{"formula": "Fe2CoSi", "sg": "P4/nmm", "case": "(1 1 2) slab", "xc": "r2SCAN meta-GGA", "electron work function [eV]": 4.70}
{"formula": "BaSn2P2", "sg": "R-3m", "xc": "HSE06 hybrid DFT", "calculated E_g (direct) [eV]": 0.19}
{"formula": "Zn4V2O9", "sg": "P21", "xc": "r2SCAN meta-GGA", "ρ [g/cc]": 4.67, "decomposition energy ΔE_d (compound minus competing phases) [meV per atom]": 8, "atomisation energy per atom [eV atom⁻¹]": 4.79}
{"formula": "NbZnAl2", "sg": "P4/mmm", "xc": "r2SCAN+rVV10", "atomic volume [Å³/atom]": 15.2}
{"formula": "Sc4NiCd", "sg": "F-43m", "xc": "r2SCAN meta-GGA", "lowest antisite pair formation energy [eV]": 0.87}
{"formula": "Co9Si4B2", "sg": "I-42m", "case": "Kr_i", "xc": "r2SCAN meta-GGA", "remark": "with the framework broken", "Kr binding energy (one added atom) [eV]": -11.66}
{"formula": "Mg6VO8", "sg": "Fm-3m", "xc": "r2SCANh", "heat of formation [eV atom⁻¹]": -2.93}
{"formula": "La7Ag8ScO16", "sg": "P-1", "case": "(-2 1 1) slab", "xc": "r2SCAN meta-GGA", "specific surface energy [J m-2]": 0.55}